formula; symmetry; case; method; result
Zr₂Cu₂Ga₃; P2₁/m; neutral hydrogen interstitial, 28-atom cell, from the pure elements; PET-MAD-S 1.6 (machine-learned potential); energy of formation 0.16 eV
TiRu₅Al₄(110); P4/mmm; 8.5 Å film; r2SCAN meta-GGA; surface energy 2.50 J/m²